Simulation summary

Formula	Space group	Case	Method	Remark	Result
thermal ALD of NiAl on Al/Ni-terminated NiAl(110) from Ni(iPr-dad)2, then Al(C2H5)3	-	doses: 10 Pa for 2 s then 100 Pa for 10 s, with 5 s purges, iPr-dad: 1,4-diisopropyl-1,4-diazabutadiene	a mean-field microkinetic model on rev-vdW-DF2 (worse than guessing on published processes)	this model missed its lab check; the model has no sink for the precursor's carbon, so any that stays limits growth; no growth of NiAl, with solid AlN favoured; that may be false, as this functional puts deposition too far uphill; not yet steady	net Al growth per cycle (200 °C) 0.00 atoms/nm²; net Ni growth per cycle (200 °C) 0.00 atoms/nm²; net Al growth per cycle (300 °C) 0.088 atoms/nm²; net Ni growth per cycle (300 °C) 0.00 atoms/nm²
formation of the C₂H₄⁺/TaF₅⁻ ion pair in electron collisions with free TaF₅(C₂H₄) molecules	-	-	B2GP-PLYP-D3(BJ)//ωB97X-D3(BJ)	not checked against measurements	thermochemical threshold energy at 0 K 9.64 eV
otherwise H-saturated Ge(110) surface	-	band of the bend of GeH bonded to two Ge (the higher in wavenumber of 2 such; one mode per cell) at the reacting site after the step GeH3* → GeH* + H2(g) (at two bonded surface atoms (Ge-GeH3 and Ge-H)), cell area 1.4 nm²	GGA-PBEsol	the product may have lower forms	harmonic wavenumber 507 cm-1
gaseous GaMe2(NH2)	-	name: amidodimethylgallium	r2SCAN-D4//ωB97X-D3(BJ)	not checked against measurements	adiabatic ionization energy 8.38 eV
pair of neutral Xe and Hg atoms in vacuum	-	lowest electronic state found, head-on collision, vs. center-of-mass energy	scalar-relativistic Hartree-Fock	not checked against measurements	distance of closest approach (at 1000 eV) 0.787 Å; distance of closest approach (at 3000 eV) 0.576 Å
monoclinic P21/c HfO₂ co-doped with Y (3.12%) and Nb (3.12%) on the cation sublattice	-	zero stress, one Hf₃₀YNbO₆₄ special quasirandom structure (SQS)	r²SCAN	not checked against measurements	energy relative to the polar Pca21 phase -57.5 meV per formula unit
Ir	Fm3̄m	substrate-free layer, 0.41 nm thick, parallel to the (110) plane, number of atomic layers: 3, T: 300 K, transport axis: [11̄0]	r²SCAN	not checked against measurements	ballistic conductance per width (Fermi level shifted by -0.2 eV) 8.47 G₀/nm; ballistic conductance per width (Fermi level shifted by -0.1 eV) 7.67 G₀/nm; ballistic conductance per width (Fermi level shifted by +0.1 eV) 11.7 G₀/nm; ballistic conductance per width (Fermi level shifted by +0.2 eV) 11.9 G₀/nm
HCl on α-cristobalite SiO₂(101) with 4.9 Cl/nm²	-	molecularly adsorbed at 0.61 per nm²	r2SCAN+rVV10	-	shortest hydrogen bond (Cl-H···Cl, from the adsorbate's H to the acceptor) 2.42 Å; largest change in Cl-H bond length on adsorption 0.008 Å
BN_ads → B_ads + N_ads on the (111) surface of rhodium	-	-	harmonic transition-state theory on optB88-vdW//rev-vdW-DF2	the same calculation in rev-vdW-DF2 missed its lab check on barriers	log10 of the forward rate constant in s⁻¹ (200 °C) 0.5; log10 of the forward rate constant in s⁻¹ (300 °C) 2.6; log10 of the forward rate constant in s⁻¹ (400 °C) 4.2; log10 of the backward rate constant in s⁻¹ (300 °C, per site at unit coverages) 1.2
clean cubic TaN(100) in a distorted geometry	-	C atom (in CO; bonded to O, and to N of the surface) of reacted CO (turned into CNO (with N from the slab, on Ta)), at a coverage of 0.65/nm²	RPBE ΔSCF on r2SCAN+rVV10 geometries	its lab check passed, but had no case like this; the thin slab distorts; the surface is metastable, as it has a lower form; includes a rearrangement of the slab; the slab is probably too thin, so it may be 0.4 eV off; other products may be lower	core-level C 1s binding energy (from the Fermi level, calibrated to one measured line) 287.36 eV
amorphous HfO2 with 6.7 OH per nm², then modified (OH replaced by F: 0.8 per nm²)	-	recoil ejection of HfF from the surface, kick along the outward normal to the group HfF as a whole, which has 6 Hf-O bonds to the surface and whose Hf lies 1.67 Å below the highest atom, 1.19 nm² cell at 0 K	r²SCAN	a learned potential made the glass; on a coarse k-mesh that may miss the band edges	calculated band gap of the slab (before the kick) 4.30 eV
BN	F-43m	interstitial H, in its lowest form at each charge	DD-r2SCAN	not checked against measurements	relaxation volume (charge +1, Fermi level at the valence band top) 4.0 Å³; relaxation volume (charge +1, Fermi level at the conduction band bottom) 4.6 Å³; slope of the formation energy with tensile biaxial strain in the (001) plane (charge +1, Fermi level at the valence band top, minimum over orientations) -177 meV/%; slope of the formation energy with tensile biaxial strain in the (001) plane (charge +1, Fermi level at the valence band top, maximum over orientations) -130 meV/%; slope of the formation energy with tensile strain under uniaxial stress along [110] (charge +1, Fermi level at the valence band top, minimum over orientations) -154 meV/%; slope of the formation energy with tensile strain under uniaxial stress along [110] (charge +1, Fermi level at the valence band top, maximum over orientations) -24 meV/%